Compound  System  Functional  Remark  Activation energy Ea [eV]  Ea,rev [eV]
otherwise clean germanium (001)-(2×1) surface  reaction PH2* → PH* + H* (decomposition of an adsorbed fragment; the group's H moves to a surface Ge atom that is bonded to its site, and its P atom bonds to a surface Ge atom that is bonded to its site) at neighbouring atoms of two dimers in one row (Ge-PH2 and Ge-H), surface supercell of 2.56 nm²  RPBE//r2SCAN+rVV10  r2SCAN+rVV10 missed its lab check on barriers  0.87  0.77